[DFT (PBEsol)] rock-salt VN (Fm-3m) (remark: without LO-TO splitting): highest Γ-point phonon frequency = 393 cm-1